Simulation summary

* Ru diffusion along the coincidence-site-lattice interface between Cu(111) and N-terminated WC-structured TaN(0001), 4:3 supercell match, relative rotation 30°, with the strain (-0.6% and -0.6%) applied to TaN: RPBE (remark: the same calculation in r2SCAN missed its lab check; an idealized interface) segregation energy from its most stable site in bulk Cu (negative if bound) -0.25 eV
* gaseous Fe(CO)3(py), name: tricarbonyl(pyridine)iron: ωB97M-V//ωB97X-D3(BJ) (remark: not checked against measurements) vertical ionization energy 6.55 eV
* SiC (space group F-43m), Si interstitial at the C-core 90° Shockley partial dislocation, Burgers vector 1/6⟨112⟩, line along ⟨110⟩, glide plane (111), core structure: glide set, with the double-period reconstruction, one defect per 12.3 Å of line: HSE06 on r²SCAN geometries (remark: not checked against measurements; an electronic state is unsure) most stable charge state (at the core, Fermi level at mid-gap) 1 e, most stable charge state (in the bulk, Fermi level at mid-gap) 3 e, transition level above the bulk valence band (+2/+1, at the core) 0.99 eV, transition level above the bulk valence band (+1/0, at the core) 1.78 eV, transition level above the bulk valence band (0/-1, at the core) 2.04 eV, transition level above the bulk valence band (+3/+2, in the bulk) 1.75 eV
* HfO2 (space group Pca2_1), H–Y defect pair (H_{i}–Y_{Hf}), energetically preferred configuration in each charge state: DD-r²SCAN (remark: not checked against measurements) relaxation volume (charge -2, Fermi level at the valence band top) 10.0 Å³, relaxation volume (charge -2, Fermi level at the conduction band bottom) 6.4 Å³, slope of the formation energy with tensile biaxial strain in the (001) plane (charge -2, Fermi level at the valence band top) -109 meV/%, slope of the formation energy with tensile strain under uniaxial stress along [100] (charge -2, Fermi level at the valence band top) 14 meV/%